Formula	Symmetry	Method	Remark	ΔE_mix vs. Pm-3m Pd3In and Pm-3m Mg3In [meV per atom]
Mg2PdIn	P4/mmm	hybrid DFT (HSE06)	doubtful: it includes the strain energy of another functional's geometry	-199.0
MgPd2In	P4/mmm	HSE12s	doubtful: it includes the strain energy of another functional's geometry	-416.2